Computed values

Calculations on monoclinic Sc4AsTe2Se2 (C2/m) with r²SCAN yield a mean distance from Se to its 5 nearest neighbours of 2.796 Å and a mean distance from Te to its 5 nearest neighbours of 2.920 Å.
Calculations on monoclinic Sb4As2SeS2 (C2/m) with PBEsol yield a mean distance from Se to its 5 nearest neighbours of 2.946 Å and a mean distance from S to its 5 nearest neighbours of 2.879 Å.